compound & space group & system & method & result \\
\hline
monoclinic MnZnS$_{2}$ & Cm, #8 & - & PET-OMat-S (machine-learned potential) & cell volume per atom 21.2 Å³/atom \\
rhombohedral SnTiO$_{2}$ & R$\bar{3}$m, #166 & - & DFT-LDA & mean Fermi velocity ⟨v$_{F}$⟩ 4.622 10⁵ m/s \\
Na2TaNbO6 & R3 & - & DFT (PBE) & crystallographic density D$_{x}$ 5.188 g/cm³; average nearest-neighbor distance 2.010 Å; cell parameter a 5.382 Å; cell length c 15.92 Å; average nearest-neighbor distance at the 6-coordinate Na site 2.452 Å \\
hexagonal BiTe & P6$_{3}$/mmc, #194 & - & GFN1-xTB (tight binding) & ΔE (vs. P$\bar{3}$m1 phase) 483.2 meV atom⁻¹ \\
K2InBiI6 & Fm-3m & at 4.5 GPa & DFT (PBEsol) & cell parameter a 11.59 Å; crystallographic density D$_{x}$ 4.959 g/cm³; average nearest-neighbor distance 3.119 Å; minimum first-shell distance around I 2.867 Å; longest I bond length in the first coordination shell 2.930 Å; volumetric strain -16.95 % \\
LiOsO3 & R-3c & - & DFT (PBE) & cell volume per atom 10.1 Å³/atom \\
orthorhombic Li$_{2}$PbMoSe$_{4}$ & Pmm2, #25 & pressurized to 2 GPa & DFT (PBE) & density of electronic states g(E) within roughly 0.2 eV on either side of the Fermi level 0.324 states/eV per atom; spin polarization ratio near the Fermi energy 25.75 %; maximum local spin moment 1.312 μB \\
tetragonal Li$_{6}$SiWS$_{8}$ & P$\bar{4}$2m, #111 & - & PET-MAD-S 1.6 (machine-learned potential) & cell volume per atom 26.6 Å³/atom \\
trigonal SnSi$_{3}$C$_{4}$ & P3m1, #156 & under biaxial strain of +3% in the (0001) plane & DFT (PBEsol) & strain energy per atom 29.56 meV atom⁻¹; average in-plane normal stress (+ tensile, − compressive) 12.86 GPa \\
TiVO4 & I-4m2 & - & DFT-LDA & density of electronic states g(E) within roughly 0.2 eV on either side of the Fermi level 0.532 states/eV per atom; spin polarization ratio near the Fermi energy 83.43 %; maximum local spin moment 0.782 μB \\
trigonal ScGe$_{2}$SbS$_{5}$ & P3m1, #156 & - & PBE0 & calculated band-gap energy 1.66 eV \\
rhombohedral In$_{2}$GeS & R3m, #160 & - & DFT-LDA & wavenumber of the lowest-lying optical phonon at the Brillouin zone centre (negative if imaginary) 37.43 1/cm \\
tetragonal NiCu$_{3}$Al$_{4}$ & P4/mmm, #123 & under biaxial strain of -1.5% in the (110) plane & vdW-DF-C09 & density of electronic states g(E) within roughly 0.2 eV on either side of the Fermi level 0.214 states/eV per atom \\
W4SeTe7 & Pm & - & optB88-vdW & average electron effective mass 0.54 m0 \\
trigonal Ti$_{2}$CrN$_{3}$ & P$\bar{3}$m1, #164 & - & DFT (PBEsol) & density of electronic states g(E) within roughly 0.2 eV on either side of the Fermi level 0.481 states/eV per atom; spin polarization ratio near the Fermi energy 15.37 %; maximum local spin moment 1.781 μB \\
SrAu2As2 & P4/nmm & - & DFT (PBEsol) & crystallographic density D$_{x}$ 9.698 g/cm³; average nearest-neighbor distance 2.747 Å; cell parameter a 4.514 Å; cell length c 10.61 Å; Au-site bond distance averaged over the first neighbor shell 2.639 Å \\